Simulation summary

formula  symmetry  case  functional  result  expt.
HfZrN  P3m1  (11-20) surface, 14.5 Å film  mBEEF  density of states N(E) averaged over approximately EF ± 0.2 eV 0.684 states/eV per atom  -
Sc3IrO  Cmcm  neutral Sc vacancy (15-fold site), 30-atom cell, from the pure elements  MACE-MPA-0 (machine-learned potential)  formation energy E_f 2.52 eV  -
Sc2ZrGa2  P4/mbm  (100) surface, 11.4 Å film  HISS  density of states N(E) averaged over approximately EF ± 0.2 eV 0.780 states/eV per atom  -
ZrO2  C2/m  (010) surface, 11.8 Å film  GGA-PBEsol  surface energy 1.36 J/m^2  ZrO2 (monoclinic, P21/c): mean surface energy 2.9 J/m² (surface enthalpy, hydrated surface, averaged over facets, calorimetry on nanoparticles)